Computed values

- C3H4NS(1+) (solvent: water), singlet; ligand, in any protonation state: thiazole: B3LYP-D4/C-PCM with no outer waters max. harmonic vib. freq. 3520 cm⁻¹